Calculated properties

Ba3Ag2Sn2 (space group C2/m), (010) surface, 12.4 Å film; GGA-PBEsol; density of states within about 0.2 eV of the Fermi level: 0.603 states/eV per atom
Pd₆SnTe₂ (space group P6̄2m); HSE; density of states within about 0.2 eV of the Fermi level: 0.336 states/eV per atom
Hf₃PtS₄Te₄ (space group P2/m), two-dimensional (2D) nanosheet, 1 layer; r2SCAN+D3(BJ); density of states within about 0.2 eV of the Fermi level: 0.279 states/eV per atom
SrTiIr (space group P4/nmm), (100) surface plane, 6.4 Å film; r²SCAN; density of states within about 0.2 eV of the Fermi level: 1.126 states/eV per atom